Calculations on a rutile TiO2 supercell (8 formula units) containing 1 oxygen vacancy and 2 Dy substituting for Ti (lowest-energy config. found, stress = 0, s.g. Imm2, ideal-rutile axes a ≤ b) with GGA-PBEsol (remark: not checked against measurements; undoped rutile TiO2 comes out much too soft; includes local shifts around the defects) yield a mean polar displacement of Ti along a of 0.082 Å, a mean polar displacement of Ti along b of 0.082 Å, a mean polar displacement of Ti along c of 0.000 Å and an ionic polarization from formal charges of 10.0 μC/cm².
With r²SCAN, we obtain for an O atom (bonded to 3 In and 1 Zn; 3.17 Å from the defect) at an O vacancy holding two H (charge +2; as one H on metal and a hydroxyl; the missing O was bonded to 4 In; nearest metals In at 2.1 Å, In at 2.2 Å, In at 2.3 Å, In at 2.7 Å and In at 3.6 Å) in amorphous multicomponent oxide with In, Ga and Zn cations in a mole ratio of 4:1:1 (remark: such values missed their lab check; a learned potential made the glass; includes a lasting rearrangement of the glass) a quadrupole coupling C_Q of ¹⁷O of 2.71 MHz and a field-gradient asymmetry η of 0.56.
With RPBE//rev-vdW-DF2, we obtain for the reaction MoCp2* + O* → Mo(Cp)* + cyclo[CH(O)CHCHCHCH]* on Mo(321) (remark: this method puts whole depositions too far uphill) a reaction energy (each species adsorbed separately) of 1.40 eV.
Calculations on tetragonal (P42/nmc) Hf0.5Zr0.5O2 with Y on 18.8% of the cation sites and compensating vacancies on 4.69% of the O sites (stress-free, one quasi-random Hf13Zr13Y6O61 cell) with r²SCAN+rVV10 (remark: not checked against measurements; the tetragonal cell is distorted, and is tetragonal only on average; nearer to cubic than to tetragonal) yield a Hill bulk modulus of 205 GPa and a Hill shear modulus of 89 GPa.
With PBE0-D3(BJ) on r²SCAN+rVV10 geometries, we obtain for one CH4 molecule in OSG network (SiCOH) of composition Si22C22O33H66 with as many CH3 groups as silicon atoms (bottleneck geometry for a single cell: centre to nearest atom of the empty glass 1.67 Å, shortest guest–glass separation H···H 2.10 Å) (remark: not checked against measurements; the glass is a bond-switching model) a barrier to permeation (highest point of the easiest path through the glass, relative to the free gas) of 0.26 eV and a barrier to diffusion (highest point of the easiest path through the glass, relative to the lowest site) of 0.48 eV.
With scalar-relativistic MP2, we obtain for an isolated neutral Al–Sb atom pair (ΔE = E_pair − ΣE_atom, lowest electronic state identified) (remark: not checked against measurements) an interaction energy (0.2 Å apart) of 11640.2 eV, an interaction energy (0.25 Å apart) of 7178.1 eV, an interaction energy (0.3 Å apart) of 4779.7 eV, an interaction energy (0.35 Å apart) of 3330.4 eV, an interaction energy (0.45 Å apart) of 1697.8 eV and an interaction energy (0.5 Å apart) of 1254.9 eV.
Calculations on the gas-phase reaction SiH(NMe2)3 → SiH2(NMe2)2 + MeN=CH2 with CCSD(T)//PBE0-D3(BJ) (remark: not checked against measurements) yield a reaction enthalpy at 298 K of 161.0 kJ/mol.
Calculations on a surface Co atom (bonded to 7 Si, and to Co of the adsorbate; 0.7 Å below the adsorbate-free surface's top heavy atom) beside reacted Co(CO)3(NO) (split into C2CoNO3 (on Co and Si) and CO (on Co)) on bare CoSi2(111) slab whose topmost trilayer is Si–Co–Si (adsorption density 0.91 nm⁻²) with RPBE ΔSCF on r²SCAN+rVV10 geometries (remark: its lab check passed, but had no case like this; its calibration, in a metal, may not carry over; other products may be lower) yield a core-level Co 2p3/2 binding energy (from the Fermi level, calibrated to one measured line) of 778.38 eV.
Calculations on h-BN-like bulk ZnO (layers kept flat) with 25 cat.% Mg filling consecutive basal planes one at a time (Zn36Mg12O48 supercell, zero stress) with LDA (remark: the same calculation in HSE06 missed its lab check) yield a calculated band gap (counting any defect levels) of 1.2 eV.
Calculations on the point defect Si_As in zinc-blende indium arsenide (charge -1, defect conc. 1E20 cm-3, w/o free-carrier scattering) with r²SCAN + T-matrix and Boltzmann transport (remark: this method missed its lab check on dopants that give free carriers; the defect's scattering is probably a little low; the host's gap nearly or wholly closes in this functional) yield a mean phonon-defect scattering rate from the force-constant change alone (0.5 THz) of 0.0050 ns⁻¹, a mean phonon-defect scattering rate from the force-constant change alone (1 THz) of 0.26 ns⁻¹, a mean phonon-defect scattering rate from the force-constant change alone (1.5 THz) of 12 ns⁻¹ and a mean phonon-defect scattering rate from the force-constant change alone (2 THz) of 4.9 ns⁻¹.
With scalar-relativistic r²SCAN, we obtain for an isolated neutral H–Zr atom pair (lowest-energy state found, μ > 0 for Zr(δ+) polarity) a dipole moment (1.2 Å apart) of 1.17 D, a dipole moment (1.3 Å apart) of 1.28 D, a dipole moment (1.4 Å apart) of 1.41 D and a dipole moment (1.5 Å apart) of 1.59 D.
With rev-vdW-DF2, we obtain for the reaction Rh(hfac)(CO)2(g) + 1/2 Si2H6(g) → Rh(s) + SiH3OC(CF3)(CHC(CF3)(O))(g) + 2 CO(g) (hfac: hexafluoroacetylacetonate) (remark: this method missed its lab check, putting depositions too far uphill) an electronic reaction energy of 0.88 eV, a reaction free energy with each gas at 1 bar (200 °C) of -0.28 eV, a reaction free energy with each gas at 1 bar (300 °C) of -0.51 eV and a reaction free energy with each gas at 1 bar (400 °C) of -0.73 eV.